DFT results

formula & space group & system & method & remark & result & experiment \\
\hline
Tm2CdIn5 & Pbam & - & r²SCAN & 4f moments left out & net moment 0.00 μB/atom & - \\
Ti3Mn2Cd & P4/mmm & - & r²SCAN & - & shear modulus 57 GPa; Young's modulus 150 GPa & - \\
HfTi2N (001) surface & C2/m & - & r²SCAN & - & work function 4.69 eV & - \\
Al2GeTe & I-42d & - & r²SCAN & - & density 3.95 g/cm³; energy above competing phases -5 meV/atom; cohesive energy 3.60 eV/atom & - \\
Ti2ZnN & P63/mmc & - & r²SCAN & - & energy of formation -1.14 eV/atom & - \\
CeRh4Zn3 & R-3m & - & r²SCAN & - & shear modulus 40 GPa; Young's modulus 111 GPa & - \\
Cu6CrO8Br & Fm-3m & - & r²SCAN & - & distance of the first peak above the first inflection 0.5 eV & - \\
Sn5Te6 & R-3m & - & r2SCAN+rVV10 & - & shear modulus 13 GPa; Young's modulus 34 GPa & - \\
westerveldite (iron monoarsenide) & - & - & r²SCAN & - & energy of formation -0.10 eV/atom & formation enthalpy -43.51 kJ/mol (westerveldite, 298.15 K) \\
BaPt2SnBi & P2_1/m & - & r²SCAN & - & bulk modulus 85 GPa & - \\
FeNb2O6 & Pbcn & - & r²SCAN & the magnetic order is undecided & largest atomic moment 3.43 μB; magnetisation 0.45 T; lead of parallel spins over the best other order 0.0 meV per magnetic atom & ordered moment 3.87 μB (for Fe, 4.2 K) \\
Ag2HgSiTe2Se2 & C2 & - & r2SCANh & - & calculated least direct gap 1.30 eV; calculated band gap with spin-orbit coupling 1.17 eV; density 6.21 g/cm³; energy above competing phases 57 meV/atom & - \\
Nb4SiC3 MAX phase & - & - & r²SCAN & - & resistivity at 300 K of a square wire 8 nm wide in r2SCAN, with any correction for spin-orbit coupling 44.4 μΩ cm; Drude lifetime of the electrons at 300 K 5.51 fs; phonon-limited resistivity at 77 K by Ziman's formula in r2SCAN, with any correction for spin-orbit coupling 5.64 μΩ cm; plasma energy in r2SCAN 4.19 eV; rise of the phonon-limited resistivity with temperature at 300 K in r2SCAN, with any correction for spin-orbit coupling 0.415 % per K; ratio of the highest to the lowest resistivity by direction in r2SCAN, with any correction for spin-orbit coupling 1.69 & - \\
palladium monosulfide (PdS) & P4_2/mmc & - & r²SCAN & - & net moment 0.00 μB/atom & - \\
CuGa3As2Se2 & P-4m2 & pair: Cu Ga & PET-MAD scaled to r2SCAN+rVV10, in a cluster expansion on structures that the potential relaxed and DFT didn't & - & disordering temperature by a learned potential's cluster expansion, scaled to DFT 3330 K; share of antisites at 1000 K by a learned potential's cluster expansion, scaled to DFT 2.0 %; ordering energy by a learned potential's cluster expansion, scaled to DFT 108 meV per atom & - \\
NaHf3N4 & P6_3/mmc & - & G0W0@r2SCAN & - & lifetime of electrons at 2 eV by G0W0 3.9 fs; inelastic mean free path of electrons at 2 eV by G0W0 1.9 nm; inelastic mean free path of electrons at 5 eV by G0W0 0.6 nm & - \\